Calculated properties

r2SCAN predicts that CoNiCu [Imm2] has an electronic DOS in a window of about ±0.2 eV centered on the Fermi energy of 0.944 states/eV per atom, an average Fermi velocity of 2.953 10⁵ m/s, a spin polarization near the Fermi level of -70.14 % and a largest single-site spin moment (m_max) of 1.924 Bohr magnetons.

PBE predicts that Ni [Fm-3m] (remark: doubtful) has a ρ_calc of 9.008 g/cm3, a mean nearest-neighbor separation of 2.482 Å, a unit-cell edge length a of 3.511 Å and a ⟨dNN⟩ (Ni site, 12-fold coordination) of 2.483 Å. When Ni (Fm-3m) is measured, the density is 8.91 g/cm³ (fcc, 298 K) and a = 3.523 Å.

PBE predicts that BeZnO2 [P3m1] (-1.5% uniaxial strain along [1-100]) has a calculated VBM–CBM gap of 2.10 eV.

HSEsol predicts that zirconium silicate [F-43m, No. 216] has a calculated VBM–CBM gap of 6.50 eV. In the lab, ZrSiO4 (amorphous) shows a band gap of 6.0 eV.

r2SCAN gives 51R-silicon carbide (+1.5% [0001] uniaxial strain) a mean transverse normal strain of -0.111 %.

r2SCAN predicts that PbTe3S [Cm, No. 8] (remark: doubtful: it includes the strain energy of another functional's geometry) has a ΔEf of -0.08 eV atom⁻¹.

PET-MAD-S 1.6 (machine-learned potential) predicts that AuPbO2 [P63/mmc, No. 194] (+1.6% [0001] uniaxial strain) has an E_strained − E_unstrained of 1.804 meV/atom and a tension-positive uniaxial stress of 2.059 GPa.

PBEsol predicts that RbCuTiN2 [P-4m2, No. 115] (-1.6% equibiaxial strain in (110)) has a unit-cell edge length a of 3.548 Å, a lattice parameter c of 6.329 Å, a ρ_calc of 4.688 g/cm3, a mean nearest-neighbor separation of 2.173 Å, a d_min(Ti–first shell) of 2.004 Å and a distance from titanium to the furthest atom in its first coordination sphere of 2.004 Å.